[optB88-vdW on rev-vdW-DF2 geometries] bare W(110), ordered monolayer of the alcohol C8H18O (R-OH → RO* + ½ H2, R = octyl), 4.04 molecules per nm², 2 per cell (remark: not checked against measurements; noisy by about 0.05 eV): surface work function prior to functionalisation = 5.06 eV
[a collision-limit estimate on r2SCAN-D4//PBE0-D3(BJ)] gas-phase reaction Fe(CO)4(PH3) → Fe(CO)4 + PH3 (remark: not checked against measurements; a ground state's spin is unsure): upper limit of log10 k∞ (k∞ in s⁻¹) at 200 °C = 2.8, upper limit of log10 k∞ (k∞ in s⁻¹) at 300 °C = 5.7, upper limit of log10 k∞ (k∞ in s⁻¹) at 400 °C = 7.7
[r2SCAN ΔSCF on HSE06 geometries] (001) silicon with ZrO2 over an interlayer of SiO2, O atom (bonded to 2 Si at 1.61 to 1.64 Å with an angle of 125°; 2.3 Å into the amorphous SiO2 from the SiO2/ZrO2 interface nearest the channel's lower face) in a stack (remark: atoms' shifts narrowly missed their lab check; one small model of the interface): O 1s core-level shift relative to the mean binding energy inside the amorphous SiO2 on the channel's top face = -0.23 eV
[RPBE//r2SCAN+rVV10] clean Ge(111)-2×2 with adatoms, reaction GeH4(g) → GeH3* + H* (dissociative adsorption; GeH3 goes to the Ge rest atom and H to the Ge adatom) at an adatom and the nearest rest atom (bare Ge and bare Ge), 1.66 nm² cell (remark: not checked against measurements): adsorption energy before reaction (negative if bound) = 0.14 eV, reaction energy relative to the separated reactants = -0.36 eV
[rev-vdW-DF2] CH3CH2CH2C/CoSi2(111) (Si-terminated): shortest C-Co distance (adsorbate C, surface Co) = 1.79 Å, shortest C-Si distance (adsorbate C, surface Si) = 1.85 Å, largest C-C bond length inside the adsorbate = 1.54 Å
[r2SCAN] Mo (space group Im-3m), in shear on (123) along [11-1], other stresses relaxed: normal strain εn across the shear plane at γ = 21% = 4.9 %, normal strain εn across the shear plane at γ = 24.5% = 5.7 %, normal strain εn across the shear plane at γ = 26.2% = 6.0 %, normal strain εn across the shear plane at γ = 28% = 6.3 %
[r2SCAN ΔSCF on r2SCAN+rVV10 geometries] clean (-111)-oriented monoclinic HfO2 surface, C atom (bonded to 3 C and Ru; one of 2 alike) of intact adsorbed Ru(EtCp)2, θ = 0.76 nm⁻² (remark: not checked against measurements): core-level C 1s binding-energy shift (relative to C bonded to 3 C and Ru in gaseous Ru(EtCp)2) = 0.20 eV, initial-state part of the C 1s shift (relative to C bonded to 3 C and Ru in gaseous Ru(EtCp)2) = 1.02 eV, final-state (screening) part of the C 1s shift (relative to C bonded to 3 C and Ru in gaseous Ru(EtCp)2) = -0.82 eV
[HSE06 on r2SCAN geometries] amorphous InGaZnO4, Zn atom (bonded to 4 O; 3.61 Å from the defect) at an O vacancy (charge 0; the missing O was bonded to 3 In and 1 Zn; nearest metals In at 1.3 Å, In at 2.1 Å, Zn at 2.2 Å, In at 2.9 Å and Ga at 3.0 Å) (remark: such values missed their lab check; a learned potential made the glass; the sign means little, as η is near 1): C_Q(⁶⁷Zn) = -11.9 MHz